Relaxed structures from a DFT study of an O vacancy near the interface of amorphous ZrO2 on amorphous SiO2

They can include metastable forms and reference structures, such as a clean host or a free molecule. Learned potentials proposed many of the starting structures, and made any amorphous part.

A periodic cell (O149Si35Zr40), relaxed in HSE06:
224
Lattice="11 0 0 0 11 0 0 0 24.5741" pbc="T T T"
O 7.045 3.673 0.093
Zr 8.035 7.373 0.149
Si 8.035 2.381 0.204
Zr 3.283 10.765 0.284
O 0.754 8.718 0.511
O 1.2 3.297 0.591
O 7.093 1.238 0.924
Zr 4.327 7.599 0.96
O 9.312 2.825 1.128
Zr 10.608 4.681 1.199
O 1.591 0.287 1.338
O 6.235 8.025 1.251
Zr 10.797 10.341 1.328
O 9.027 8.739 1.427
O 8.716 5.858 1.525
Zr 7.285 10.112 1.518
O 3.965 0.905 1.916
O 3.43 9.297 1.956
O 9.073 0.152 2.058
Zr 2.222 2.148 2.128
O 0.635 5.914 2.352
O 4.184 3.388 2.543
O 3.448 6.7 2.547
Zr 5.661 1.987 2.641
O 0.222 1.576 3.042
O 0.218 9.117 3.002
O 5.866 10.836 2.964
O 7.366 3.007 3.063
Zr 9.277 1.916 3.173
Zr 7.879 4.995 3.229
O 9.819 4.162 3.276
Zr 1.688 7.679 3.331
O 7.548 9.152 3.344
O 1.642 3.578 3.47
Zr 9.349 8.294 3.465
Zr 3.767 10.524 3.573
O 5.953 5.496 3.685
Zr 3.965 5.043 3.757
O 2.592 1.08 4.027
O 8.215 0.61 4.439
Zr 0.385 5.042 4.401
O 8.337 6.664 4.358
O 10.94 7.147 4.505
O 2.763 8.811 4.577
O 2.211 6.011 4.687
Zr 6.713 10.134 4.908
Zr 1.13 2.036 5.069
O 9.991 2.372 5.268
O 4.709 10.246 5.312
O 3.898 3.827 5.421
O 9.267 9.084 5.372
O 7.621 4.437 5.497
O 6.14 8.194 5.514
O 0.286 0.202 5.716
Zr 6.545 6.237 5.741
O 4.495 6.268 5.682
O 1.268 3.911 5.898
O 10.171 5.331 6.097
Zr 9.217 0.4 6.175
Zr 4.147 8.39 6.247
Zr 4.447 2.079 6.336
Zr 9.841 7.338 6.328
Zr 9.045 3.668 6.641
O 2.429 1.622 6.716
Zr 2.778 5.151 6.71
O 7.33 10.664 6.774
O 8.052 6.772 7.144
O 0.479 8.092 7.229
Zr 0.9 10.135 7.248
O 8.378 1.869 7.262
O 2.823 9.694 7.438
O 4.887 0.526 7.638
O 5.857 2.833 7.602
O 3.187 7.017 7.575
O 9.882 10.355 7.837
O 5.107 8.732 8.007
O 3.388 3.718 8.089
O 1.244 5.543 8.105
O 0.079 3.033 8.163
O 5.829 5.741 8.215
Zr 6.766 0.979 8.326
Zr 1.873 2.244 8.649
O 8.839 4.251 8.575
O 1.001 0.402 8.794
Zr 1.673 7.425 8.904
Zr 7.8 6.025 9.066
Zr 4.022 10.336 9.088
Zr 5.124 3.972 9.321
Zr 10.857 4.633 9.358
O 9.802 6.502 9.376
Zr 4.906 7.351 9.447
O 8.446 1.086 9.742
O 3.399 1.289 9.656
O 6.079 10.442 9.721
O 3.196 8.495 9.774
O 0.429 8.916 9.757
Zr 10.155 10.764 9.83
O 6.936 7.589 9.925
O 6.014 2.205 10.107
O 3.793 5.787 10.067
O 6.903 4.599 10.289
O 1.414 3.546 10.442
O 1.083 6.253 10.605
Zr 8.011 2.88 10.683
O 9.075 9.262 10.779
O 9.854 3.72 11.013
O 4.032 3.634 11.139
Zr 10.418 7.644 11.053
Zr 7.063 9.354 11.115
O 10.883 0.944 11.188
O 5.121 8.326 11.436
O 3.883 10.573 11.434
Zr 4.202 1.664 11.561
Zr 2.626 5.064 11.585
Zr 0.258 2.627 12.055
O 8.955 6.627 12.055
O 7.365 10.857 12.316
Si 4.19 9.292 12.363
O 2.389 1.901 12.521
O 7.937 2.382 12.556
O 0.386 7.806 12.737
O 5.501 1.577 13.022
O 7.262 8.195 13.146
Si 7.056 1.169 13.19
O 0.999 4.34 13.176
O 3.492 5.887 13.176
O 2.945 8.68 13.192
Si 8.393 7.044 13.483
O 5.219 9.733 13.572
O 0.312 1.861 13.914
Si 1.848 1.42 14.003
O 2.009 10.852 14.156
O 7.709 5.859 14.334
Si 0.069 7.589 14.293
Si 6.171 8.662 14.306
O 9.466 7.791 14.447
O 9.635 4.164 14.486
Si 4.324 6.042 14.545
Si 2.318 9.345 14.545
Si 0.232 4.568 14.623
O 5.361 7.307 14.582
O 7.468 0.898 14.729
O 5.063 4.613 14.783
O 0.425 6.144 14.881
O 2.767 2.16 15.085
O 0.967 8.662 15.084
Si 8.387 4.778 15.338
O 7.051 9.374 15.462
O 3.378 9.304 15.763
O 7.209 3.816 15.932
O 3.484 6.301 15.927
Si 7.652 10.842 15.917
O 0.687 3.868 16.005
Si 5.593 3.913 16.149
O 4.923 2.464 16.451
O 9.184 10.899 16.465
Si 3.377 2.004 16.568
O 9.077 5.502 16.604
O 0.282 1.434 17.046
O 3.094 0.517 17.099
O 6.784 0.273 17.201
Si 3.346 9.946 17.243
Si 0.877 2.943 17.307
O 5.066 4.827 17.397
Si 4.215 6.218 17.378
O 2.479 2.919 17.56
O 5.341 7.351 17.633
Si 9.992 0.655 17.657
O 4.745 9.836 17.965
Si 8.918 5.73 18.184
O 2.348 9.094 18.184
O 9.135 1.802 18.448
Si 6.16 10.392 18.379
O 3.114 6.509 18.527
O 7.624 6.572 18.491
O 0.147 3.465 18.662
O 10.193 6.538 18.73
O 7.015 9.063 18.736
Si 6.437 7.552 18.803
O 10.375 10.584 18.811
O 8.7 4.33 18.944
Si 2.593 7.884 19.244
Si 9.676 3.103 19.259
O 6.009 0.306 19.679
O 1.216 7.564 19.949
Si 10.672 7.222 20.101
O 5.881 7.172 20.277
Si 9.903 10.209 20.317
O 3.611 8.376 20.419
O 9.894 8.603 20.443
O 8.427 10.761 20.652
Si 7.023 0.507 20.898
O 9.662 2.89 20.877
O 7.21 2.088 21.057
O 10.461 6.174 21.326
Si 4.7 7.566 21.308
O 10.917 10.913 21.373
Si 8.367 2.868 21.855
O 3.944 6.272 21.917
O 7.797 4.329 22.228
O 6.313 10.94 22.219
O 5.372 8.491 22.479
Si 0.433 0.349 22.832
O 1.002 1.883 22.82
O 1.035 7.528 22.801
O 5.195 4.224 22.912
Si 10.663 6.609 22.876
O 2.596 4.118 23.011
Si 3.874 5.15 23.1
Si 6.103 9.731 23.233
O 1.723 10.295 23.16
O 8.598 2.087 23.272
Si 6.686 4.616 23.381
O 9.419 7.483 23.358
Si 1.588 8.693 23.735
Si 1.965 2.817 23.754
O 6.778 6.144 23.809
O 10.779 5.391 23.944
O 10.438 0.051 24.039
O 7.474 9.35 24.01
O 3.162 8.63 24.111
O 3.078 1.808 24.365
O 3.918 5.939 24.502
O 5.232 10.285 24.498

A periodic cell (O149Si35Zr40, charge -1, net moment 1 μB), relaxed in HSE06:
224
Lattice="11 0 0 0 11 0 0 0 24.5741" pbc="T T T"
O 7.059 3.61 0.085
Si 8.074 2.329 0.189
Zr 8.041 7.342 0.156
Zr 3.285 10.708 0.316
O 0.782 8.649 0.484
O 1.217 3.283 0.589
O 7.147 1.169 0.893
Zr 4.332 7.538 1.017
O 9.348 2.776 1.105
Zr 10.605 4.673 1.175
O 6.245 8.005 1.268
Zr 10.83 10.242 1.303
O 1.581 0.255 1.392
O 8.712 5.74 1.385
O 9.042 8.682 1.457
Zr 7.348 10.083 1.542
O 3.961 0.867 1.922
O 3.509 9.282 1.931
O 9.168 0.14 2.071
Zr 2.278 2.176 2.127
O 0.543 5.984 2.303
O 4.238 3.331 2.47
Zr 5.695 1.938 2.583
O 3.427 6.636 2.581
O 5.879 10.809 2.938
O 7.412 2.922 3.014
O 0.247 9.104 3.027
O 0.339 1.74 3.098
Zr 7.87 4.924 3.108
Zr 9.345 1.919 3.177
O 9.82 4.142 3.252
O 1.871 3.749 3.425
Zr 1.679 7.581 3.403
O 7.624 9.22 3.384
O 5.923 5.431 3.559
Zr 9.407 8.32 3.559
Zr 3.758 10.51 3.584
Zr 3.906 4.915 3.767
O 2.71 1.167 4.096
O 8.281 6.657 4.137
O 8.286 0.608 4.447
Zr 0.439 5.114 4.351
O 10.921 7.185 4.636
O 2.873 8.851 4.572
O 2.296 6.023 4.824
Zr 6.723 10.221 4.894
Zr 1.154 2.094 5.094
O 9.993 2.362 5.278
O 7.593 4.451 5.368
O 6.072 8.303 5.385
O 4.715 10.485 5.36
O 3.951 3.766 5.47
Zr 6.583 6.33 5.481
O 9.274 9.02 5.498
O 0.327 0.229 5.723
O 4.602 6.253 5.744
O 1.307 3.911 5.914
Zr 4.469 1.878 6.134
O 10.156 5.333 6.101
Zr 9.265 0.425 6.209
Zr 4.152 8.414 6.267
Zr 8.986 3.709 6.537
Zr 9.903 7.32 6.493
O 2.469 1.618 6.727
Zr 2.804 5.173 6.74
O 7.362 10.676 6.772
O 7.939 6.709 7.064
Zr 0.988 10.155 7.245
O 8.397 1.891 7.263
O 0.548 8.134 7.325
O 2.918 9.784 7.344
O 5.849 2.777 7.527
O 4.926 0.539 7.648
O 3.186 7.061 7.597
O 9.961 10.405 7.871
O 5.138 8.729 8.019
O 1.221 5.567 8.107
O 0.105 2.983 8.197
O 3.349 3.795 8.191
Zr 6.807 0.967 8.313
O 8.845 4.284 8.475
O 5.648 5.71 8.464
Zr 1.911 2.275 8.641
O 1.149 0.342 8.852
Zr 7.708 5.996 9.021
Zr 1.718 7.373 9.059
Zr 4.024 10.423 9.079
Zr 5.168 3.817 9.211
O 9.706 6.565 9.243
Zr 10.812 4.64 9.295
Zr 4.845 7.404 9.469
O 8.479 1.035 9.742
O 3.481 1.404 9.677
O 3.164 8.682 9.727
O 6.083 10.438 9.704
O 6.899 7.57 9.949
O 0.421 8.864 9.866
Zr 10.228 10.719 9.859
O 6.055 2.143 10.111
O 6.968 4.495 10.238
O 3.342 6.176 10.164
O 1.405 3.552 10.46
O 0.841 6.156 10.628
Zr 8.041 2.811 10.692
O 9.044 9.27 10.777
O 9.838 3.731 10.975
Zr 10.307 7.586 11.031
O 4.065 3.775 11.068
Zr 7.041 9.365 11.089
O 10.887 0.958 11.205
O 5.077 8.396 11.449
O 3.908 10.69 11.483
Zr 4.207 1.779 11.583
Zr 2.538 5.093 11.599
Zr 0.242 2.665 12.029
O 8.85 6.593 12.059
O 7.289 10.848 12.339
Si 4.166 9.376 12.377
O 2.398 1.994 12.544
O 7.99 2.345 12.58
O 0.323 7.757 12.707
O 5.516 1.67 13.043
Si 7.048 1.176 13.204
O 0.939 4.381 13.18
O 3.433 5.888 13.222
O 7.196 8.197 13.157
O 2.891 8.746 13.155
Si 8.318 7.04 13.486
O 5.162 9.761 13.635
O 0.299 1.912 13.91
Si 1.831 1.477 14.004
O 1.982 10.906 14.148
Si 0.013 7.595 14.264
Si 6.123 8.673 14.324
O 7.647 5.864 14.363
O 9.409 7.79 14.428
O 9.595 4.182 14.501
Si 2.256 9.386 14.513
Si 0.19 4.596 14.63
Si 4.279 6.046 14.571
O 5.308 7.321 14.614
O 7.449 0.894 14.746
O 5.033 4.621 14.814
O 0.378 6.172 14.908
O 0.892 8.708 15.024
O 2.752 2.185 15.106
Si 8.347 4.787 15.351
O 7.027 9.371 15.478
O 3.291 9.311 15.753
Si 7.652 10.832 15.921
O 7.184 3.812 15.953
O 0.668 3.894 16.007
O 3.456 6.293 15.968
Si 5.569 3.91 16.168
O 9.195 10.886 16.449
O 4.909 2.456 16.473
Si 3.359 2.008 16.584
O 9.043 5.514 16.611
O 0.278 1.448 17.023
O 3.068 0.523 17.117
O 6.824 0.27 17.23
Si 3.326 9.948 17.23
Si 0.865 2.958 17.297
O 5.048 4.813 17.428
Si 4.201 6.205 17.407
Si 9.996 0.655 17.636
O 2.463 2.932 17.57
O 5.335 7.333 17.655
O 4.76 9.838 17.883
Si 8.914 5.729 18.192
O 2.369 9.097 18.212
O 9.135 1.799 18.427
Si 6.154 10.383 18.377
O 7.632 6.579 18.525
O 3.11 6.501 18.564
O 0.137 3.469 18.656
O 10.203 6.528 18.716
Si 6.426 7.535 18.829
O 6.986 9.052 18.768
O 10.404 10.592 18.79
O 8.691 4.324 18.943
Si 9.669 3.096 19.249
Si 2.598 7.883 19.27
O 5.986 0.293 19.679
O 1.207 7.58 19.952
Si 10.665 7.222 20.09
O 5.868 7.132 20.292
Si 9.921 10.21 20.293
O 3.616 8.363 20.449
O 9.878 8.604 20.408
O 8.448 10.784 20.597
Si 7.033 0.498 20.876
O 9.665 2.872 20.862
O 7.21 2.081 21.04
O 10.444 6.172 21.305
Si 4.704 7.543 21.337
O 10.945 10.882 21.357
Si 8.374 2.847 21.847
O 3.948 6.25 21.944
O 7.81 4.305 22.234
O 6.367 10.907 22.201
O 5.401 8.475 22.477
Si 0.461 0.301 22.827
O 1.026 1.837 22.821
O 1.048 7.498 22.763
O 5.21 4.191 22.911
Si 10.674 6.578 22.862
O 2.617 4.072 23.004
Si 3.886 5.112 23.118
O 8.62 2.049 23.247
Si 6.119 9.722 23.235
O 1.753 10.245 23.155
Si 6.698 4.582 23.392
O 9.434 7.45 23.366
Si 1.628 8.634 23.717
Si 1.976 2.782 23.763
O 6.775 6.11 23.815
O 10.821 5.342 23.89
O 7.479 9.331 24.027
O 10.456 10.989 24.017
O 3.192 8.558 24.116
O 3.076 1.78 24.401
O 5.215 10.315 24.442
O 3.929 5.883 24.526

A periodic cell (O299Si70Zr80, charge +2), relaxed in HSE06:
449
Lattice="11 11 0 -11 11 0 0 0 24.5741" pbc="T T T"
O -4.009 14.565 0.044
Zr -2.964 7.356 0.102
Si -2.874 13.359 0.054
O 7.047 14.643 0.141
Zr -7.773 10.697 0.246
Si 8.046 13.349 0.232
Zr -2.974 18.338 0.159
Zr 3.307 10.77 0.271
O 0.705 8.773 0.52
O 0.805 19.619 0.504
O 1.205 3.271 0.592
O -3.875 12.175 0.628
O 1.214 14.281 0.595
Zr -6.664 7.565 0.923
Zr 4.324 7.571 0.972
O 7.114 12.211 0.982
O -1.65 2.804 1.12
O -1.684 13.8 1.065
Zr -0.364 4.684 1.16
O -4.765 8.034 1.227
Zr -0.399 15.651 1.164
O 6.239 8.009 1.302
O 1.645 11.269 1.343
Zr -0.208 21.217 1.277
O -2.253 5.818 1.442
O -1.995 8.721 1.416
Zr -0.191 10.417 1.381
O -9.446 11.242 1.363
O -2.302 16.736 1.418
Zr -3.699 10.061 1.474
O -1.97 19.671 1.481
Zr 7.31 10.08 1.567
O -7.502 9.295 1.889
O -7.059 11.855 1.861
O 3.996 11.872 1.931
O 3.382 9.223 2.004
O -2.007 11.162 2.025
Zr -5.268 12.977 1.994
O 9.16 11.138 2.076
Zr -8.755 13.149 2.124
Zr 2.248 13.123 2.119
O 0.629 5.938 2.347
O -6.74 14.334 2.392
O 0.584 16.892 2.38
O 3.433 17.695 2.52
O 3.447 6.641 2.55
O 4.173 14.349 2.567
Zr 5.69 12.946 2.751
O -5.021 11.15 2.943
O -3.746 13.882 2.921
O 0.199 9.127 3.01
O 5.87 10.802 2.992
O 0.162 12.45 2.97
O 7.443 13.968 3.022
O 0.233 20.053 3.012
O 0.338 1.732 3.114
Zr -3.095 4.945 3.115
Zr -3.187 15.909 3.106
Zr -1.649 1.911 3.175
Zr -1.728 12.895 3.175
O -1.141 4.162 3.253
Zr 1.715 7.694 3.309
O -3.494 9.146 3.3
O -1.241 15.105 3.251
Zr 1.677 18.617 3.342
O 1.892 3.705 3.441
Zr -1.65 8.285 3.449
O 7.623 9.211 3.426
Zr -7.231 10.507 3.521
O 1.548 14.5 3.467
O -5.024 5.465 3.581
Zr 3.733 10.471 3.578
O -5.107 16.402 3.601
Zr -1.623 19.264 3.559
Zr 3.868 4.911 3.705
Zr 3.991 16.05 3.72
O 2.566 12.046 3.991
O -8.29 12.112 4.067
O -2.683 6.634 4.245
O -2.744 17.607 4.162
Zr 0.39 5.074 4.379
Zr 0.347 15.997 4.406
O -0.068 7.167 4.516
O -8.179 8.82 4.499
O -2.722 11.601 4.474
O 8.283 11.617 4.466
O 2.751 8.805 4.597
O -0.061 18.11 4.594
O 2.213 6.039 4.697
O 5.412 12.7 4.691
O 2.207 16.987 4.661
Zr -4.158 10.094 4.932
Zr 6.712 10.169 4.953
Zr 1.205 2.059 5.131
O -6.142 10.271 5.145
Zr 1.164 13.036 5.089
O -0.955 2.388 5.301
O 4.709 10.215 5.297
O -0.984 13.415 5.276
O -3.38 4.41 5.438
O -1.822 9.045 5.366
O 3.89 14.883 5.388
O -3.417 15.387 5.388
O -4.775 8.204 5.525
O 6.169 8.217 5.493
O -7.054 14.73 5.46
Zr -4.445 17.251 5.55
O -1.665 19.985 5.504
Zr -4.387 6.242 5.59
O 4.56 17.289 5.622
O 4.522 6.254 5.702
O -10.673 11.202 5.651
O 0.3 11.219 5.724
O 1.275 3.951 5.872
O 1.289 14.925 5.898
O -0.833 5.352 6.065
O -0.831 16.31 6.121
Zr -6.774 8.407 6.197
Zr 9.279 11.438 6.196
Zr -1.745 11.471 6.224
Zr 4.18 8.399 6.268
Zr -1.138 7.352 6.359
Zr 4.493 13.201 6.418
Zr -1.08 18.298 6.502
Zr -1.966 3.703 6.625
Zr -2.026 14.715 6.616
Zr 2.751 5.249 6.71
O 2.457 12.649 6.719
Zr 2.796 16.199 6.678
O -3.622 10.69 6.809
O 7.413 10.671 6.802
O -8.756 12.666 6.96
Zr -6.826 13.398 6.97
O -2.973 6.716 7.106
O -8.014 9.825 7.134
Zr -9.944 10.1 7.121
O -2.992 17.671 7.059
O 0.478 8.17 7.238
O -2.663 12.923 7.248
Zr 0.943 10.202 7.281
O 8.452 12.882 7.301
O 0.591 19.12 7.305
O 2.859 9.751 7.435
O -6.059 11.602 7.492
O 3.197 18.073 7.53
O 3.189 7.072 7.595
O 4.961 11.584 7.639
O 5.99 13.888 7.653
O -1.082 10.431 7.857
O 10.069 10.477 7.901
O -5.113 13.932 7.945
O -5.876 8.802 7.969
O 5.128 8.784 8.008
O 3.486 14.723 8.017
O 3.419 3.887 8.136
O 1.212 5.648 8.058
O 1.288 16.515 8.109
O 0.113 3.069 8.219
O 0.066 14.021 8.157
Zr -4.223 12 8.34
O -5.268 5.783 8.395
O 5.771 5.811 8.407
Zr 6.85 11.975 8.369
O -2.118 4.334 8.532
O -2.194 15.279 8.563
Zr 1.883 13.31 8.655
O 1.055 11.459 8.84
Zr 1.678 7.515 8.93
Zr -7.078 10.473 8.949
O -9.59 11.018 8.876
Zr -3.241 17.059 9.045
Zr 1.741 18.337 9.04
Zr 1.599 2.058 9.054
Zr -3.224 6.072 9.084
Zr 4.051 10.421 9.085
O -1.205 17.589 9.181
Zr -0.128 4.732 9.335
O -1.223 6.593 9.341
Zr 5.22 14.94 9.296
Zr -0.192 15.633 9.32
Zr -6.129 7.471 9.423
Zr 4.931 7.448 9.495
O -7.456 12.521 9.541
O -7.842 8.707 9.627
O 3.458 12.391 9.643
Zr -5.882 15.116 9.571
O -4.989 10.538 9.685
O 6.112 10.477 9.717
O -2.579 12.124 9.75
O 3.199 8.595 9.778
O 0.419 8.989 9.767
Zr 10.351 10.668 9.835
O 8.519 12.06 9.803
O -4.083 7.672 9.9
O 6.984 7.683 9.906
Zr -0.837 10.822 9.859
O 0.446 19.823 9.895
O 6.07 13.208 10.141
O 3.41 17.168 10.115
O 3.799 5.9 10.196
O -4.024 4.59 10.283
O -5.004 13.282 10.389
O 1.409 14.55 10.432
O -4.051 15.663 10.377
O 1.427 3.694 10.5
O 0.233 1.307 10.628
O 1.053 6.331 10.573
O 0.889 17.143 10.614
Zr 8.062 13.862 10.702
O -1.951 9.339 10.786
O 9.141 9.333 10.848
Zr -3.004 13.904 10.751
O -1.144 3.802 11.005
Zr -0.623 7.705 11.04
O -1.15 14.767 11.006
O 4.052 14.788 11.043
Zr -3.979 9.445 11.084
Zr 7.113 9.42 11.126
Zr -0.656 18.564 11.055
O -0.149 11.989 11.234
O -6.994 14.739 11.318
O -5.932 8.435 11.382
O 5.142 8.438 11.437
O -7.157 10.699 11.431
O 3.92 10.694 11.442
Zr -6.7 12.733 11.623
Zr 4.208 12.783 11.566
Zr 2.551 16.126 11.603
Zr 2.61 5.188 11.677
O -2.095 6.684 12.015
O -2.201 17.612 11.954
Zr 0.261 2.762 12.059
Zr 0.254 13.689 12.071
Si -6.86 9.387 12.33
O -3.721 10.93 12.307
Si 4.201 9.397 12.366
O 7.34 10.895 12.366
O -8.631 12.956 12.483
O 2.411 13.04 12.541
O -3.022 13.414 12.624
O 8.029 13.377 12.579
O 0.389 7.78 12.705
O 0.36 18.61 12.72
O 5.532 12.706 13
O -3.792 8.246 13.111
O 7.215 8.225 13.127
O -8.115 8.713 13.099
O 2.938 8.756 13.147
O 0.982 4.378 13.213
Si 7.062 12.227 13.22
O -5.495 12.655 13.157
O 0.903 15.41 13.214
O 3.455 16.905 13.188
O 3.422 5.986 13.294
Si -3.936 12.22 13.251
Si -2.647 7.107 13.449
Si -2.71 18.009 13.414
O -5.842 9.773 13.567
O 5.198 9.802 13.609
O 0.243 1.776 13.775
Si -9.188 12.423 13.933
O 0.331 12.919 13.927
Si 1.87 12.489 14.011
O -8.995 10.864 14.08
O 2.03 10.917 14.083
O -3.395 16.804 14.227
O -3.295 5.923 14.328
Si 0.047 7.645 14.265
Si -4.872 8.706 14.291
Si 6.155 8.712 14.311
Si 0.011 18.536 14.283
O -1.369 4.222 14.448
O -1.555 7.862 14.387
O -1.599 18.715 14.361
Si -8.749 9.346 14.47
Si 2.301 9.411 14.504
Si 4.303 17.07 14.548
Si 4.304 6.108 14.638
O -5.675 7.348 14.576
O 5.35 7.363 14.614
O -1.413 15.222 14.65
Si 0.209 4.645 14.66
Si 0.192 15.594 14.7
O -3.457 11.895 14.752
O 7.411 11.964 14.77
O -6.001 15.654 14.841
O 5.07 15.654 14.768
O 0.409 6.217 14.901
O 0.93 8.751 15.018
O 0.394 17.164 15.012
O 0.862 19.713 14.97
O -8.352 13.185 15.062
O 2.811 13.153 15.114
Si -2.61 4.833 15.319
O -3.965 9.396 15.442
O 7.057 9.414 15.45
Si -2.729 15.855 15.37
O -7.712 9.261 15.698
O 3.324 9.344 15.748
O -3.776 3.868 15.911
Si -3.271 10.821 15.922
Si 7.617 10.882 15.933
O 3.454 17.301 15.925
O 0.652 3.908 16.017
O 3.53 6.383 16.049
O -3.858 14.835 15.959
O 0.72 14.842 16.024
Si 5.611 14.957 16.13
Si -5.478 14.888 16.177
O -1.718 10.831 16.425
O -6.148 13.421 16.396
O 4.989 13.493 16.428
O 9.151 10.937 16.459
Si -7.703 12.984 16.53
O -1.881 5.508 16.588
Si 3.46 13.008 16.584
O -2.226 16.798 16.587
O 0.227 1.473 17.028
O -8.021 11.49 17.021
O 0.382 12.377 17.041
Si -7.672 9.934 17.165
Si 3.384 9.936 17.245
O -4.062 11.272 17.246
O 6.748 11.264 17.233
O 3.266 11.526 17.154
Si 0.839 2.966 17.314
Si 0.95 13.901 17.308
O 5.069 15.854 17.383
Si 4.16 17.205 17.386
Si 4.3 6.21 17.473
O -6.018 15.731 17.468
O 2.439 2.907 17.551
Si -0.927 11.6 17.627
O 2.548 13.912 17.569
O 5.585 7.175 17.664
O -5.779 7.386 17.697
O -6.204 9.929 17.739
Si 9.951 11.689 17.655
O 4.8 9.656 17.91
Si -2.113 5.752 18.16
O -8.584 9.067 18.172
O 2.365 9.156 18.224
Si -2.079 16.785 18.186
O -3.451 6.564 18.344
Si -4.831 10.398 18.341
Si 6.16 10.322 18.384
O -1.796 12.753 18.388
O 9.092 12.83 18.449
O 3.037 17.442 18.528
O 3.255 6.617 18.633
O 0.113 3.485 18.673
O -0.877 6.596 18.729
O 7.083 9.042 18.746
O 0.223 14.414 18.662
O -2.243 15.272 18.691
O -0.708 17.492 18.657
Si -4.607 7.531 18.797
O -4.048 9.045 18.763
O -0.574 10.549 18.813
O 10.344 10.609 18.796
Si 6.529 7.529 18.923
O -2.324 4.369 18.955
O -3.222 17.568 18.952
Si -1.285 14.087 19.151
Si 2.602 18.853 19.234
Si -1.362 3.126 19.265
Si 2.608 7.959 19.299
O 5.957 11.209 19.702
O -5.044 11.294 19.651
O 1.201 7.57 19.902
Si -0.318 18.21 20.049
O 1.22 18.614 19.967
Si -0.339 7.245 20.091
O -5.073 7.1 20.292
O 5.812 7.27 20.345
Si -1.101 10.219 20.311
Si 9.876 10.185 20.288
O -7.341 8.323 20.386
O -1.131 19.577 20.375
O 3.537 8.465 20.547
O -1.109 8.617 20.484
O -2.588 10.786 20.574
O 8.407 10.737 20.661
Si -3.996 11.514 20.841
O -1.372 13.976 20.772
O -1.386 2.879 20.88
Si 6.988 11.454 20.905
O -3.817 13.1 21.002
O 7.165 13.038 21.073
O -0.509 6.175 21.305
Si -6.266 7.524 21.297
O -0.56 17.16 21.275
Si 4.635 7.61 21.381
O -0.134 10.936 21.403
O -0.096 21.866 21.353
Si -2.653 13.92 21.744
Si -2.673 2.822 21.866
O 3.891 6.28 21.934
O 3.974 17.244 21.929
O -4.667 10.947 22.186
O 6.3 10.886 22.244
O -3.269 15.344 22.198
O -3.227 4.284 22.26
O -5.611 8.481 22.456
O 5.339 8.453 22.601
O 0.981 1.825 22.839
O 1.036 7.554 22.814
Si -10.59 11.292 22.812
Si 0.414 11.369 22.848
O 1.002 12.893 22.815
Si -0.358 17.556 22.833
O 1.016 18.474 22.764
Si -0.312 6.606 22.851
O -5.863 15.214 22.922
O 2.556 4.092 23.003
O 2.589 15.105 22.999
O 5.186 15.17 22.95
Si 3.816 5.147 23.1
O -2.298 13.148 23.14
Si 3.877 16.116 23.1
Si -4.903 9.741 23.195
O -9.294 10.236 23.152
O 1.706 10.314 23.168
O -1.583 7.449 23.331
Si 6.109 9.706 23.291
O 8.568 13.043 23.288
Si -4.327 4.572 23.418
Si -4.367 15.595 23.366
O -1.598 18.419 23.359
Si 1.949 2.781 23.746
Si 1.969 13.81 23.749
Si 1.597 19.615 23.697
O -4.25 6.106 23.84
Si 1.561 8.723 23.76
O -0.172 5.388 23.917
O -0.214 16.338 23.903
O -4.267 17.095 23.876
O -3.537 9.341 23.982
O 10.418 10.955 24.014
O -7.825 8.574 24.06
O 7.492 9.332 24.057
O -0.559 11.113 24.088
O 3.136 8.648 24.153
O -5.797 10.311 24.444
O -7.924 12.785 24.361
O 3.088 12.802 24.364
O 3.866 5.928 24.509
O 3.906 16.894 24.51
O 5.26 10.265 24.571
